Calculations on Sr3Au6Sn2Si [No. 164] with DFT-r2SCAN yield an interband ε2 (0.5 eV) of 31, an interband ε2 (0.75 eV) of 27, an interband ε2 (1 eV) of 30, an interband ε2 (1.25 eV) of 27, an interband ε2 (1.5 eV) of 18 and an interband ε2 (2 eV) of 14.
With DFT-r2SCAN, we obtain for KCN [No. 160] a r2SCAN gap without the coupling of 5.50 eV.
With DFT-r2SCAN, we obtain for KTlUO4 [I4mm] a distance to the next valence band of 0.44 eV.
Calculations on Ca4AgAl3 [No. 25] with DFT-r2SCAN yield an absorption of a small sphere in water (400 to 700 nm) of 37 μm²/μm³ and an absorption of a small sphere in water (700 to 1350 nm) of 5.7 μm²/μm³.
With DFT-r2SCAN, we obtain for Sm2MgGe2 [No. 127] a resistivity times mean free path along worst axis of 48.1 ×10⁻¹⁶ Ω m².
With DFT-r2SCAN, we obtain for SrMnS2 [Cmcm] a quadrupole coupling size (Mn) of 17.7 MHz and a highest NQR line (Mn) of 5.26 MHz.
With r²SCAN+rVV10, we obtain for C16H20MnN6O8 [No. 2] a mean Bader basin volume (Mn) of 10.6 Å³, a mean Bader basin volume (C) of 8.0 Å³, a mean Bader basin volume (O) of 17.0 Å³, a mean Bader basin volume (N) of 13.1 Å³ and a mean Bader basin volume (H) of 4.0 Å³.
Calculations on Rb3AcBi2Se6 [C2/m] with r²SCAN + spin-orbit coupling yield a valence spin splitting of 0.00 meV, a valence spin splitting coefficient α of 0.00 eV Å, a conduction spin splitting of 0.00 meV and a conduction spin splitting coefficient α of 0.00 eV Å.
Calculations on ordered Fr2K0.5Li0.5GaF6 [No. 166] with DFT-r2SCAN yield a hole mass (in the ab plane) of 23 m_e.
Calculations on K2CaTa2O7 [No. 139] with DFT-r2SCAN yield a mean electron mass of 0.47 m_e.
With r²SCAN+rVV10, we obtain for Tl3CeSb2Se6 [No. 12] an energy of formation of -0.8 eV/atom.
Calculations on Ag4ZnGa5 [No. 12] with DFT-r2SCAN yield a states at the Fermi level per eV per atom of its element (Ag 4d) of 0.054, a states at the Fermi level per eV per atom of its element (Zn 3d) of 0.010, a states at the Fermi level per eV per atom of its element (Ga 4s) of 0.085 and a states at the Fermi level per eV per atom of its element (Ga 4p) of 0.33.